First-principles data

A surface Ru atom (bonded to 6 Al and 4 Ru, and to C of the adsorbate; 0.1 Å above the adsorbate-free surface's top heavy atom; one of 2 alike) beside reacted HfCp(NMe2)3 (split into C11H22HfN3 (on Al and Ru) and H (on Ru)) on clean RuAl(110) slab (surface coverage 1.00 nm⁻²) was studied in r2SCAN ΔSCF on r2SCAN+rVV10 geometries (remark: its lab check passed, but had no case like this; other products may be lower), where its Ru 3d5/2 core-level shift with respect to the substrate line equals -0.07 eV, its ΔBE_initial(Ru 3d5/2) vs. substrate peak equals 0.00 eV and its Ru 3d5/2 final-state shift vs. the substrate line equals -0.07 eV.